According to HISS, Mg<sub>2</sub>CdHg<sub>2</sub>Te<sub>5</sub> (C222, no. 21) has a theoretical band gap of 1.69 eV.